{"formula": "AlCuSc2", "sg": "P4/mmm", "xc": "PET-OMat-S (machine-learned potential)", "single-crystal elastic constant C44 [GPa]": 70.34, "ν (Hill average)": 0.290, "vL (polycrystal) [km s⁻¹]": 5.727, "S-wave velocity of the polycrystalline material [km s⁻¹]": 3.113, "elastic-constant Debye temperature TD [K]": 391.9}